When monoclinic Ag3Ga7 (C2/m) is calculated with DFT-r2SCAN, the L* (CIELAB colour) is 93, the color coordinate a* is 0.00, the CIELAB b* is 0.00 and the CIELAB chroma is 1.
We ran DFT-r2SCAN on hexagonal Zr4GaC2P (P-6m2) and found that its L* (CIELAB colour) is 72, its color coordinate a* is 0.00, its CIELAB b* is 1 and its CIELAB chroma is 1.
We ran DFT-r2SCAN on LaY2P3 (P-3m1) and found that its L* (CIELAB colour) is 65, its color coordinate a* is 2, its CIELAB b* is 1 and its CIELAB chroma is 2.
When monoclinic Ca3Rh2Ge4 (C2/m) is calculated with DFT-r2SCAN, the L* (CIELAB colour) is 75, the color coordinate a* is -1, the CIELAB b* is 3 and the CIELAB chroma is 3.
We ran DFT-r2SCAN on orthorhombic YPdGa3 (Pnma) and found that its L* (CIELAB colour) is 78, its color coordinate a* is 0.00, its CIELAB b* is 0.00 and its CIELAB chroma is 0.00.
When orthorhombic BaPtBi2 (Cmcm) is calculated with r2SCAN+rVV10, the L* (CIELAB colour) is 73, the color coordinate a* is 1, the CIELAB b* is 2 and the CIELAB chroma is 2.
When tetragonal LaAgIn2 (I4/mmm) is calculated with DFT-r2SCAN, the L* (CIELAB colour) is 85, the color coordinate a* is -2, the CIELAB b* is 7 and the CIELAB chroma is 7.
We ran r2SCAN+rVV10 on Nb2PTe2 (R-3m) and found that its L* (CIELAB colour) is 76, its color coordinate a* is -4, its CIELAB b* is 5 and its CIELAB chroma is 7.